Simulation summary

[SOGGA] trigonal ordered YAs0.5Sb0.5 (space group No. 156), at a pressure of 6 GPa: electronic density of states near the Fermi level (within about 0.2 eV) = 0.205 states/eV per atom
[r2SCAN+rVV10] monoclinic IrAg2Cu2Al5 (space group No. 8): electronic density of states near the Fermi level (within about 0.2 eV) = 0.261 states/eV per atom
[r2SCAN+D3(BJ)] ZrTaSnS6 (space group Cm), +1% biaxial strain in the (001) plane, other dimensions held: electronic density of states near the Fermi level (within about 0.2 eV) = 0.264 states/eV per atom, energy difference ΔE with respect to the unstrained lattice = 1.286 meV atom⁻¹, mean in-plane stress (negative in compression) = 0.990 GPa
[DFT (LDA)] hexagonal Ni7Au2 (space group No. 189): electronic density of states near the Fermi level (within about 0.2 eV) = 1.927 states/eV per atom, degree of spin polarisation around EF = -79.72 %, largest local magnetic moment (spin contribution) = 0.759 μB
[r2SCAN+D3(BJ)-ATM] 2H-TaS2 (space group P63/mmc), +1% biaxial strain in the (0001) plane, other dimensions held: electronic density of states near the Fermi level (within about 0.2 eV) = 0.791 states/eV per atom, energy difference ΔE with respect to the unstrained lattice = 3.574 meV atom⁻¹, mean in-plane stress (negative in compression) = 2.716 GPa
[MS-B86bl] monoclinic Co2PdNi6 (space group No. 12): electronic density of states near the Fermi level (within about 0.2 eV) = 0.897 states/eV per atom, degree of spin polarisation around EF = -68.43 %, largest local magnetic moment (spin contribution) = 1.866 μB
[rev-vdW-DF2] orthorhombic Nb2WCo4Pt (space group No. 47): electronic density of states near the Fermi level (within about 0.2 eV) = 0.854 states/eV per atom
[DFT-r2SCAN] A15 V3Pd (remark: doubtful): electronic density of states near the Fermi level (within about 0.2 eV) = 1.522 states/eV per atom
[TPSS] Sr2Pt4SnGeSi2 (space group P-4m2), at 4 GPa: electronic density of states near the Fermi level (within about 0.2 eV) = 0.418 states/eV per atom
[DFT (LDA)] monoclinic TaPtS2Te2 (space group No. 10) (remark: doubtful: it relaxed to a cell whose proportions differ from the given one's by over 8%): electronic density of states near the Fermi level (within about 0.2 eV) = 0.463 states/eV per atom
[SCAN+rVV10] tetragonal Mn2AgAl3 (space group No. 123), -3% uniaxial strain parallel to [001]: electronic density of states near the Fermi level (within about 0.2 eV) = 0.460 states/eV per atom, degree of spin polarisation around EF = -15.37 %, largest local magnetic moment (spin contribution) = 2.595 μB
[r2SCAN+rVV10] PdAu5Cu4 (space group Cmmm): electronic density of states near the Fermi level (within about 0.2 eV) = 0.261 states/eV per atom
[DFT-r2SCAN] trigonal Ge2Al2S5 (space group No. 164): electronic density of states near the Fermi level (within about 0.2 eV) = 0.048 states/eV per atom
[DFT-PBEsol] rhombohedral MgRhZn2O6 (space group No. 146), at a pressure of 5 GPa: electronic density of states near the Fermi level (within about 0.2 eV) = 0.689 states/eV per atom
[r2SCAN+SOC] tetragonal AgInGa5 (space group No. 123), (110) in-plane biaxial strain of -1.2%: electronic density of states near the Fermi level (within about 0.2 eV) = 0.377 states/eV per atom, energy difference ΔE with respect to the unstrained lattice = 0.037 meV atom⁻¹, mean in-plane stress (negative in compression) = -0.277 GPa
[HISS] alpha-molybdenum diboride (space group No. 191): electronic density of states near the Fermi level (within about 0.2 eV) = 0.389 states/eV per atom, mean Fermi velocity ⟨vF⟩ = 8.041 10⁵ m/s